Gd2Ag intermetallic (I4/mmm, No. 139); DFT-r2SCAN; ρ × λ (worst axis) 30.9 ×10⁻¹⁶ Ω m²; transport spin polarization P_t -32 %
Y5Mg4Zr (P4/mmm); DFT-r2SCAN; ρ × λ (worst axis) 31.3 ×10⁻¹⁶ Ω m²; transport spin polarization P_t -11 %
Pd7PtCu4 intermetallic (P-1, No. 2); DFT-r2SCAN; ρ × λ (worst axis) 12.7 ×10⁻¹⁶ Ω m²
MnCo2Ru intermetallic (P4/mmm, No. 123); DFT-r2SCAN; ρ × λ (worst axis) 12.8 ×10⁻¹⁶ Ω m²; transport spin polarization P_t -56 %
ScTa3C4 (Cmmm); DFT-r2SCAN; ρ × λ (worst axis) 13.4 ×10⁻¹⁶ Ω m²
Sc8RhAu2 intermetallic (C2/m, No. 12); DFT-r2SCAN; ρ × λ (worst axis) 61.4 ×10⁻¹⁶ Ω m²; transport spin polarization P_t 66 %
SrLaAg2 intermetallic (P4/mmm, No. 123); DFT-r2SCAN; ρ × λ (worst axis) 18.9 ×10⁻¹⁶ Ω m²
Ni2Cu3Al intermetallic (Cmmm, No. 65); DFT-r2SCAN; ρ × λ (worst axis) 15.2 ×10⁻¹⁶ Ω m²
SnTaTe2 (tin tantalum telluride) (P-6m2, No. 187); r2SCAN+rVV10; ρ × λ (worst axis) 60.1 ×10⁻¹⁶ Ω m²
ScAgGe (scandium silver germanide) (Pnma, No. 62); DFT-r2SCAN; ρ × λ (worst axis) 270 ×10⁻¹⁶ Ω m²
Sc6CP2Se3 (C2/m); DFT-r2SCAN; ρ × λ (worst axis) 30.5 ×10⁻¹⁶ Ω m²
Sr3Co2CmO8 (Cm, No. 8); r2SCAN+U; ρ × λ (worst axis) 646 ×10⁻¹⁶ Ω m²; transport spin polarization P_t 100 %